a free-standing (100) film of 6 cation layers cut from polar orthorhombic (Pca21) ZrO2, polar axis c, with 2 × (O replaced by 2 F) on each face per 26 Å² cell | r²SCAN+rVV10 (remark: not checked against measurements) | CN_eff (cation layer 1 from the surface, two-face average) 6.5 | CN_eff (cation layer 2 from the surface, two-face average) 6.8 | CN_eff (cation layer 3 from the surface, two-face average) 6.8